First-principles data

Formula, Symmetry, Theory, Remark, Result
Ga3Nb, "I4/mmm, #139", r²SCAN, "metallic, and in good metals electrons carry most of the heat", electronic part of the thermal conductivity at 300 K derived from the electrical resistivity via the W–F law 29 W/m-K; bulk modulus divided by modulus of rigidity 1.39; longitudinal sound velocity 5.78 km s⁻¹; transverse elastic wave velocity vt 3.50 km s⁻¹; average sound velocity 3.87 km s⁻¹; Debye characteristic temperature 461 K; theoretical minimum κL 1.1 W/m-K
RbCo2ScCl8, C2/m, HSE06, -, largest unsigned sphere-projected magnetic moment among cobalt sites 2.58 Bohr magnetons